Crystal  Symmetry  Method  Formation enthalpy [eV atom⁻¹]
RbLiBr₂  P4/nmm  hybrid DFT (HSE06)  -1.82
Cu2C3S3  P-1  hybrid DFT (HSE06)  0.01